First-principles data

compound; system; functional; remark; log10 of the forward rate coefficient in s⁻¹ at 200 °C; log10 of the forward rate coefficient in s⁻¹ at 300 °C; log10 of the forward rate coefficient in s⁻¹ at 400 °C
H2O* → OH* + H* on O-precovered, Si-terminated tetragonal MoSi2(112) (14.5 O/nm²); slab cell with a surface area of 1.24 nm²; harmonic transition-state theory on optB88-vdW//rev-vdW-DF2; "the same calculation in rev-vdW-DF2 missed its lab check on clean surfaces' barriers; the surface itself rearranges; the layer has a lower arrangement that the search missed; the barrier may be too high, as the path starts above the reactants' lowest state; the layer rearranges into a higher form than its reference, and a lower one may exist; may include a further rebuilding of the surface"; -1.2; 1.4; 3.2